Simulation summary

Ti (titanium) (space group P6_3/mmc), V substituting for Ti at an ⟨a⟩-type edge dislocation on the prismatic plane, 1/3⟨11-20⟩(1-100) slip system, line direction ξ = [0001], 1 defect per 9.2 Å of line length; PBEsol; distance between V and its closest neighboring atom at the core 2.57 Å; Loewdin partial charge of the vanadium atom at the dislocation core 0.07 e; distance of the lowest-energy site from the dislocation core centre 3.0 Å; excess Voronoi volume of its most stable site in the clean dislocation core -4.4 %